Simulation summary

With r2SCAN+rVV10, we obtain for NbLiNa2Se4 [#5] a theoretical direct band gap of 1.70 eV.
Calculations on GaCsS2-mC16 [#15] with r2SCAN+rVV10 yield a theoretical direct band gap of 3.81 eV.
Calculations on TiLi4GeO6 [#8] with hybrid DFT (HSE06) yield a theoretical direct band gap of 5.98 eV.
Calculations on Mn4KAs3 [#166] with hybrid DFT (HSE06) yield a theoretical direct band gap of 1.08 eV.